First-principles data

crystal  space group  theory  theoretical band gap [eV]
Na2PO2N  Cmc21, no. 36  r²SCAN  4.29
Ni9Ge2S2  I-4m2, no. 119  HSE  0.00
CdCu3K4F12  Im-3m, no. 229  HSE  2.34
In3Tl2Br5  C2/m, no. 12  HSE  1.93
RuO4  P-43n  r²SCAN+rVV10  2.63
K2AgUCl8  P2/m  HSE  1.99
β-strontium imide  -  HSE  3.17
OsNaKF6  P312, no. 149  HSE  2.32